First-principles data

SCAN predicts that a neutral vacant Zr site (VZr) in hafnium zirconium titanium nitride HfZrTiN₃ (space group #44) (30-atom cell) has a density of states within about 0.4 eV of the Fermi energy of 0.297 states/eV per atom. DFT (PBE) gives a neutral Cl-on-Br antisite in a sheet of Ti2N2ClBr (24-atom cell, from the pure elements) a formation enthalpy of -0.42 eV. MACE-MPA-0 (machine-learned potential) predicts that the (010) ordered Sb₂Se₁.₅Te₁.₅ surface (space group #12) (4.1 Å film) has a surface energy σ of 0.13 J/m2. r2SCAN meta-GGA gives the (112̄0) PtCoO₂ delafossite surface (4.2 Å film) (remark: doubtful: it includes the strain energy of another functional's geometry) a surface energy σ of 2.09 J/m2. DFT (PBE) predicts that a neutral N vacancy in Ga2NP (space group P3m1) (36-atom cell, from the pure elements) has a formation enthalpy of 1.47 eV. PW91 predicts that a neutral O vacancy (site 1 of 3) in CaV2O6 (space group C2/m) (27-atom cell) has a calculated largest spacing between adjacent energy levels near the Fermi level of 1.914 eV and a calculated E_gap (HOMO-LUMO) of 0.077 eV. MS2 predicts that O substituting for N in TiTaCN (space group R3m) (25% O) has a density of states within about 0.4 eV of the Fermi energy of 0.307 states/eV per atom. DFT (PBE) gives a neutral Pd vacancy in PdTe2 (space group P-3m1) (27-atom cell) a density of states within about 0.4 eV of the Fermi energy of 0.468 states/eV per atom. PET-MAD-S 1.6 (machine-learned potential) predicts that ordered InSe₀.₇₅S₀.₂₅ (space group #4) (remark: doubtful: it relaxed to a cell whose proportions differ from the given one's by over 8%) has a V/N of 26.8 A^3/atom. DFT (PBEsol) gives a neutral vacant Pt site (VPt) in platinum germanide PtGe₂ (space group #58) (24-atom cell) an average nearest-neighbor outward relaxation at the defect site of -0.140 Å and a max. displacement of host atoms of 0.203 Å. PBE0 predicts that a neutral vacant Ge site (VGe) (site 1 of 2) in ScGe₂NbO₈ (space group #82) (24-atom cell) (remark: doubtful) has a calculated largest spacing between adjacent energy levels near the Fermi level of 2.775 eV. DFT (PBE) predicts that the (112̄0) Si₂CGe surface (space group #156) (5.2 Å film) has a surface energy σ of 0.55 J/m2. HSE06@PBE predicts that the (001) surface of rock-salt CaSe (space group Fm-3m) (17.9 Å film) has a calculated lowest direct band-gap energy E_dir of 3.299 eV. Measurements on bulk CaSe (NaCl type, Fm-3m) find a smallest direct gap of 4.9 eV (single crystal, 2 K, direct gap at X point). DFT (PBEsol) predicts that a neutral vacant Al site (VAl) in B2 AlRh (32-atom cell) has an average nearest-neighbor outward relaxation at the defect site of 0.014 Å and a max. displacement of host atoms of 0.058 Å. PET-OMAD-S (machine-learned potential) gives the (101̄0) V₂AlC MAX phase surface (5.0 Å film) a surface energy σ of 3.11 J/m2. PBEsol+D3(BJ) predicts that the (010) Al₂B₂As₃Sb surface (space group #8) (9.3 Å film) has a VBM depth below vacuum of 4.84 eV.